Computed values

According to DFT-r2SCAN, Bi2ZnPtO6 (P21/c) has a calculated lowest direct bandgap including spin-orbit interaction of 1.44 eV.

At the r²SCAN+rVV10 level, LiTl2ScBr6 (P21/c) shows a calculated lowest direct bandgap including spin-orbit interaction of 3.07 eV.

At the DFT-r2SCAN level, CaBi2(O2)(PO4)2 (Fdd2) shows a calculated lowest direct bandgap including spin-orbit interaction of 1.79 eV.

At the r²SCAN+rVV10 level, AgCu2TaSe4 (P-42m) shows a calculated lowest direct bandgap including spin-orbit interaction of 2.16 eV.